DFT results

Task: estimate the r²SCAN+rVV10 with PBEsol's Born charges and ε∞ result for rutile TiO2 ((111) film at +0.5% biaxial strain, space group C2/c, the ideal rutile cell's axes a ≤ b, single domain at 0 K and fixed strain) (remark: this method missed its lab check; its symmetry isn't settled; undoped rutile TiO2 comes out much too soft).
Answer: ΔD/(ε0 ΔE) normal to the film between E = ±1 MV/cm 267, change in out-of-plane polarization from 0 to 1 MV/cm 23.54 μC/cm2 and stored energy density U (E = 1 MV/cm, out of plane) 10.02 J/cm³

Task: estimate the DFT (LDA) result for rutile TiO2 with 1 Sn for Ti in 8 formula units ((001) film at 0% biaxial strain, space group C2/m, the ideal rutile cell's axes a ≤ b, single domain at 0 K and fixed strain) (remark: the same calculation in r2SCAN+rVV10 missed its lab check; undoped rutile TiO2 comes out much too soft).
Answer: ΔD/(ε0 ΔE) normal to the film between E = ±1 MV/cm 164, change in out-of-plane polarization from 0 to 1 MV/cm 14.41 μC/cm2 and stored energy density U (E = 1 MV/cm, out of plane) 6.61 J/cm³

Q: What does DFT-PBEsol give for a TiO2/HfO2 superlattice (rutile phase, (100) stacking) (1 and 1 cation planes in turn, stress-free, space group Cmm2, the ideal rutile cell's axes, single domain at 0 K and fixed strain) (remark: the same calculation in r2SCAN+rVV10 missed its lab check; the cell is polar, so this may be a frozen ferroelectric's response; its symmetry isn't settled; undoped rutile TiO2 comes out much too soft)?
A: The dielectric constant perpendicular to the layers from a finite difference between ±1 MV/cm is 37.8, the out-of-plane polarisation induced by a field of 1 MV/cm is 3.26 μC/cm2 and the Wst (1 MV/cm, E ⊥ layers) is 1.64 J/cm³.